Calculated properties

Formula; Space group; Method; Result
orthorhombic Sn2TeSe2; Immm; r2SCAN+rVV10; DOS(E_F) (with SOC) 0.35 per eV per atom
orthorhombic CrRhPt4; Fddd; r2SCAN; "DOS(E_F) (with SOC) 1.30 per eV per atom; SOC-corrected cohesive energy 5.09 eV/atom"
monoclinic Co2Ni4Pt3; C2/m; r2SCAN; "DOS(E_F) (with SOC) 0.81 per eV per atom; SOC-corrected cohesive energy 4.87 eV/atom"
hexagonal Co2AsTe; P-6m2; r2SCAN; DOS(E_F) (with SOC) 0.52 per eV per atom
Cu3Au3Ga; P63/m; r2SCAN; DOS(E_F) (with SOC) 0.27 per eV per atom
trigonal Gd3YC2Te2; P3m1; r2SCAN; DOS(E_F) (with SOC) 0.11 per eV per atom
tetragonal Sr2Au4GaSi3; P-4m2; r2SCAN; DOS(E_F) (with SOC) 0.36 per eV per atom
rhombohedral TaZn3Ga3; R-3m; r2SCAN; DOS(E_F) (with SOC) 0.19 per eV per atom